First-principles data

PBEsol run on V-phase Sc2AlSi2, (301) facet finished: surface energy = 1.58 J/m²
r2SCAN run on AlIrTeO6 [P4_2nm, no. 102], (101) facet (remark: may be polar) finished: surface energy = 1.45 J/m²
r2SCAN run on Fe2Ni3Pt3 [Im-3m, no. 229], (110) facet finished: surface energy = 2.23 J/m²
r2SCAN run on NaMg2AlSe4 [Pmn2_1, no. 31], (100) facet finished: surface energy = 0.48 J/m²
r²SCAN+rVV10 run on Bi2OF4 [P-1, no. 2], (1-10) facet finished: surface energy = 0.46 J/m²
r2SCAN run on BiGaO4 [Cmmm, no. 65], (331) facet finished: surface energy = 0.85 J/m²
r2SCAN run on ScZrP2 [P4/mmm, no. 123], (001) facet finished: surface energy = 0.87 J/m²
r2SCAN run on MgZnSi [Cmmm, no. 65], (310) facet (remark: perhaps lowered by a distortion) finished: surface energy = 0.42 J/m²
r2SCAN run on Ta7Mo2Ga3 [P42/mmc], (201) surface finished: surface energy = 2.44 J/m²
r²SCAN+rVV10 run on NOF3 (trifluoroamine oxide) [Cc, no. 9], (11-1) facet finished: surface energy = 0.09 J/m²
r²SCAN+rVV10 run on Cs2CdGeSe4 [C2/c, no. 15], (10-1) facet finished: surface energy = 0.27 J/m²
r2SCAN run on ordered Sn0.5Ge0.5 [R-3m, no. 166], (01-12) facet finished: surface energy = 0.86 J/m²
r2SCAN run on Sc2InS4 [Fd-3m], (111) surface finished: surface energy = 0.45 J/m²
r2SCAN run on Be2PoTe [I-42d, no. 122], (102) facet finished: surface energy = 0.39 J/m²
r²SCAN+rVV10 run on cubic Laves phase TaCr2, (110) facet, spin-restricted finished: surface energy = 3.87 J/m²
r²SCAN+rVV10 run on Ag2Hg2InAsSe6 [Cm, no. 8], (010) facet finished: surface energy = 0.25 J/m²